{"compound": "tetragonal ZnGa(CN2)N", "space_group": "#113", "method": "HSE06+D3", "cell volume per atom [Å^3/atom]": 12.1}